Simulation summary

As measured, EuCl2 (Pnma) has a formation enthalpy of -824 kJ/mol (298 K). Within r2SCAN+rVV10, fluorite-type europium(II) chloride is found to have a formation energy of -2.8 eV/atom.
Within HSE06+D3, ThZrSe6 (space group Pm, monoclinic) is found to have a formation energy of -1.4 eV/atom.
NaMgBeF5 (space group C2/c, monoclinic) was studied in DFT-r2SCAN, where its formation energy equals -3.5 eV/atom.
ScRu3Si2 (space group P6/mmm) was studied in DFT-r2SCAN, where its formation energy equals -0.6 eV/atom.
SrGa2As2 (space group R-3m) was studied in DFT-r2SCAN, where its formation energy equals -0.8 eV/atom.
SrBi2Al2O7 (space group I4/mmm) was studied in DFT-r2SCAN, where its formation energy equals -2.4 eV/atom.
Nb2CdC (space group R-3m, rhombohedral) was studied in r2SCAN+rVV10, where its formation energy equals -0.4 eV/atom.
Within DFT-r2SCAN, Na2Ti5O11 (space group C2/m, monoclinic) is found to have a formation energy of -3.1 eV/atom.